Simulation summary

α-cristobalite SiO2(101) surface with 4.9 single silanol groups per nm², band of the rock of CH3 bonded to Mo (the higher in wavenumber of 2 such; one mode per cell) at the reacting site after the step O-MoCl4* + AlMe3 → O-MoMeCl3* + AlMe2Cl (earlier: MoCl5 binds at O-H and loses Cl as HCl), 1.6 nm² cell / GGA-PBEsol (remark: not checked against measurements; the product may have lower forms) / IIR per cell (E ⊥ surface): 0.2 km/mol